First-principles data

V_O containing one H in amorphous In_3Sn_1Zn_2O_x, site mean | DD-PBE0 (remark: a learned potential made the glass; not checked against measurements; some of its traps are shallow in r2SCAN, and may ionise in a larger cell) | (+1/-1) level's depth below the conduction band minimum: -0.73 eV | E_CBM − ε(+1/-1), with any energy-lowering hop made in each charge state: -0.80 eV
zinc blende InP (F-43m, #216), sodium interstitial defect, growth conditions chosen to minimise the dopant's formation energy, Na chemical potential -0.6 eV referenced to the element | r²SCAN+rVV10 with HSE06 band edges + a hydrogenic model with r²SCAN's band mass (remark: a lower state may be missing; not checked against measurements) | defect formation energy of the 0 charge state for E_F at the valence band edge: 1.22 eV
porous organosilicate glass (SiCOH) with a CH3:Si ratio of 2:3 (Si27C18O45H54 model), reaction Si-CH3 + HF → Si-F + CH4 of one molecule with one Si-CH3 bond, for one 1.84 Å Si–C bond selected for low product energy, attacked Si coordinated by 3 O and 1 C, leaving C by 3 H and 1 Si, at 109°, 111° and 113° to the breaking bond | PBE0-D3(BJ) on r²SCAN+rVV10 geometries (remark: the same calculation in r2SCAN+rVV10 missed its lab check on reaction energies; the glass is a bond-switching model) | ΔE_r (free gas + empty glass → reacted glass + free gaseous byproduct, < 0 if favorable): -1.53 eV
gaseous TaS, name: tantalum monosulfide | ωB97M-V//ωB97X-D3(BJ) (remark: not checked against measurements; includes a large, rough spin-orbit shift; a ground state's spin is unsure) | VEA: 1.08 eV
H-transfer step from adsorbed AlH2Cl to the Mo(110) surface, AlH2Cl* → AlHCl* + H* | harmonic transition-state theory on optB88-vdW//rev-vdW-DF2 (remark: the same calculation in rev-vdW-DF2 missed its lab check on barriers) | log10 of the forward rate constant in s⁻¹ at 200 °C: 12.5 | log10 of the forward rate constant in s⁻¹ at 300 °C: 12.6 | log10 of the forward rate constant in s⁻¹ at 400 °C: 12.6 | log10 of the backward rate constant in site⁻¹ s⁻¹ at 300 °C and unit coverages: 10.2 | reactive sticking coefficient at 300 °C (log10): 0.0
dissociative ionization of gas-phase AlHI2 by electron impact to give AlHI⁺ + I + 2e⁻ | CCSD(T)//ωB97X-D3(BJ) (remark: not checked against measurements) | thermochemical threshold E_th(0 K): 10.55 eV
(0001) face of bare ruthenium, ordered monolayer of the thiol C11H25NS (R-SH → RS* + ½ H2, R = 11-aminoundecyl), 5.29 molecules per square nanometre, with 1 in the computational cell | optB88-vdW on rev-vdW-DF2 geometries (remark: this kind of calculation missed its lab check; such changes were mostly too negative; noisy by about 0.05 eV) | ΔWF upon coating: -2.62 eV
Cu (Fm-3m, #225), B-C interstitial pair, 108-site supercell, B–C distance 1.56 Å, 2 shared host neighbors, B coordinated by 6 Cu and C by 6 Cu | r²SCAN (remark: not checked against measurements; the lone B has another site of nearly the same energy) | E_bind (> 0 attractive, < 0 repulsive): 0.306 eV
*Ti(N(CH3)2)2Cl2 + *AlI3 → *Ti(N(CH3)2)2Cl + *AlClI3 on Al3Ti(110) (Al-terminated) | rev-vdW-DF2 (remark: this method missed its lab check; the program warned about an electronic state; only an estimate, as no saddle converged; further bonds break past the saddle) | activation barrier from reactants adsorbed at infinite separation: 1.40 eV
dissociative electron attachment to gas-phase HfO(OH)2 producing HfO(OH)⁻ and OH | B2GP-PLYP-D3(BJ)//ωB97X-D3(BJ) (remark: not checked against measurements) | thermochemical threshold E_th(0 K): 3.61 eV
H atom transfer from adsorbed CH3CH to the Si-terminated NbSi2(10-12) surface, leaving CH2CH* | rev-vdW-DF2 (remark: this method missed its lab check) | intrinsic activation energy of the surface step, from the adsorbed reactant: 0.59 eV
native copper oxide modeled as Cu2O(100) with 5.6 bridging OH nm⁻², H2O adsorbed on a full inhibitor layer of (dimethylamino)trimethylsilane (bound by SiMe3(NMe2) + H* → SiC3H9* + C2H7N; 2.8 per nm²), at a gas pressure of 10 Pa, in a 1.43 nm² simulation cell | transition-state theory on rev-vdW-DF2//r²SCAN+rVV10 (remark: r2SCAN+rVV10 missed its lab check on layers' densities and losses) | log10 of the equilibrium fractional coverage of the molecular (non-dissociated) precursor state at 250 °C, ignoring its reactions: -11.7
SiH3OC(CH3)(CHC(CH3)(O)) on an IrSi(011) surface with an outermost Si layer (Miller indices for b < a < c) | detailed balance with unit sticking on optB88-vdW//rev-vdW-DF2 (remark: the same calculation in rev-vdW-DF2 missed its lab check on binding energies; a lower, chelated state may have been missed) | log10(k_d/s⁻¹) for desorption at 200 °C: 0.7 | log10(k_d/s⁻¹) for desorption at 300 °C: 4.0 | log10(k_d/s⁻¹) for desorption at 400 °C: 6.2
[Au(SO3)2]³⁻ trianion in the aqueous phase, linear, singlet, ligand bound by 2 S; ligand, in any protonation state: sulfite | B3LYP-D4/C-PCM with no outer waters | d(Au–S_ligand): 2.343 Å
corundum (Al2O3), pair made of carbon at the aluminum position and nitrogen at the oxygen position, q = -2 | r²SCAN (remark: such values missed their lab check) | O 1s E_B(defective) − E_B(pristine) in the initial-state picture for an atom 2.9 Å from the defect centre: -0.55 eV | initial-state chemical shift of the O 1s binding energy with respect to the defect-free host, averaged over 2 atoms located 3.1 Å from the center of the defect: -0.53 eV | O 1s E_B(defective) − E_B(pristine) in the initial-state picture for an atom 3.4 Å from the defect centre: -2.01 eV | O 1s E_B(defective) − E_B(pristine) in the initial-state picture for an atom 5.1 Å from the defect centre: -1.11 eV
MoHCp2 adsorbed on Mo/N-terminated β-Mo2N(001) | rev-vdW-DF2 | q_Bader(ads): -0.96 e | work function change upon adsorption at one adsorbate per 1.62 nm²: -0.47 eV | upper end of the adsorbate's harmonic vibrational spectrum: 3153 cm⁻¹
c-In2O3, As_i diffusion, path: the lowest for long-range travel, charge +3 | r²SCAN (remark: a rival form or path lies close; not checked against measurements) | lowest eigenvalue of the saddle-point elastic dipole tensor relative to the orientation-averaged ground state (positive for lattice expansion): -1.1 eV | middle eigenvalue of ΔP = P_saddle − ⟨P_ground state⟩, with ⟨ ⟩ the average over orientations (positive for lattice expansion): 5.1 eV | largest principal value of the saddle-point elastic dipole tensor relative to the orientationally averaged ground-state dipole tensor (positive for lattice expansion): 8.6 eV
single Zn atom on suspended 1H-MoS2 monolayer with three S-column vacancies surrounding a single ring, adatom at its binding site | r²SCAN+rVV10 (remark: this method missed its lab check) | absolute out-of-plane displacement from the sheet mid-plane: 2.02 Å
V3B4 (Immm, #71) | rev-vdW-DF2 | phonon cutoff frequency ν_max, excluding LO–TO splitting: 907 cm⁻¹ | zero-point energy: 0.092 eV per atom | vibrational entropy S_vib(298 K), per mol f.u.: 78.6 J/(mol K)
a-GaZnO (Ga:Zn = 1:5), Zn atom (neighbours O at 1.98, 2.03, 2.06 and 2.08 Å; H at 1.80 Å; nearest metal Zn at 2.86 Å; 1.8 Å from the defect) at interstitial H (charge 0; as H on metal; nearest metals Zn at 1.7 Å, Zn at 1.8 Å, Zn at 3.0 Å, Zn at 3.2 Å and Zn at 3.3 Å) | HSE06 on r²SCAN geometries (remark: a learned potential made the glass; this form is never the stable one in HSE06) | site-projected s spin magnetisation (PAW sphere): -0.009 electrons | p-electron spin moment of the atom within its PAW sphere: 0.000 electrons | n_d↑ − n_d↓ in the atom's PAW sphere: 0.049 electrons
N2H4/RuAl(110) adsorption system with a bare substrate, not dissociated, surface concentration 1.00E14 cm-2 | r²SCAN+rVV10 (remark: this method missed its lab check) | adsorption energy, negative when adsorption is favourable: -1.65 eV
bare, unpassivated (110) NiAl, O atom (bonded to N, and to Al of the surface) of intact adsorbed NO, θ = 1.08 nm⁻² | r²SCAN ΔSCF on r²SCAN+rVV10 geometries (remark: not checked against measurements) | O 1s CLS relative to O coordinated to 2 H in an isolated H2O molecule, with the pre-adsorption surface work function added: -4.47 eV | initial-state O 1s CLS vs O bonded to 2 H in H2O(g), after adding Φ of the adsorbate-free surface: 1.36 eV | screening contribution to the O 1s binding energy shift with respect to O bound to 2 H in gaseous H2O, with the work function of the adsorbate-free surface added: -5.83 eV
insertion channel of the gas-phase SiF2 + SiH3N(CH3)2 reaction leading to CH3N(CH3)SiH2SiHF2 | transition-state theory with Eckart tunneling on ωB97M-V//ωB97X-D3(BJ) (remark: this method missed its lab check on rates; may be far slower at low pressure) | log10 of the per-collision reaction probability at 100 °C in the high-pressure limit: -16.7 | log10 of the per-collision reaction probability at 200 °C in the high-pressure limit: -14.4 | log10 of the per-collision reaction probability at 300 °C in the high-pressure limit: -12.8 | log10 of the per-collision reaction probability at 400 °C in the high-pressure limit: -11.8
NiSi (Pnma), free-standing 0.77 nm thick (100) film, 12 atomic layers, both faces Si-terminated and cut 0.87 Å above the next Ni layer, with 5.4 O atoms/nm² adsorbed in an ordered layer on the top face, 300 K, current along [001] | r²SCAN (remark: not checked against measurements) | ballistic conductance per unit width G/W: 3.32 G₀/nm | ballistic conductance per unit cross-sectional area: 0.335 ×10¹⁵ S/m² | ballistic G/A as a fraction of the bulk value: 0.666 | (σ/τ)/(σ/τ)_bulk at equal constant τ: 0.326 | ballistic conductance relative to the clean film along the same crystal direction: 0.837